Simulation summary

Crystal, System, Method, Remark, ¹⁷⁷Hf Fermi contact hyperfine interaction [MHz], Dipolar ¹⁷⁷Hf hyperfine coupling constant T (A∥ = a_iso + 2T) [MHz]
monoclinic HfO2, "Ti_Hf–O_i pair, charge +1, spin 1/2, about C1 symmetry, nucleus: Hf with 8 O at 2.04 to 2.75 Å, 2.75 Å from the atom with the most spin", r2SCAN on HSE06 geometries, the isotropic part lacks core polarization, 4.11, 1.72